Computed values

Sc3Ti2Pt3C (P63/mcm, No. 193)
functional: r²SCAN
crystallographic density Dx: 9.38 g/cm³
energy relative to the most stable decomposition products: 158 meV atom⁻¹
cohesive energy per atom: 6.11 eV per atom
electronic DOS g(EF): 0.74 per eV per atom

EuCd (Pm-3m)
functional: r²SCAN
crystallographic density Dx: 7.36 g/cm³
energy relative to the most stable decomposition products: -75 meV atom⁻¹
cohesive energy per atom: 2.02 eV per atom
electronic DOS g(EF): 0.72 per eV per atom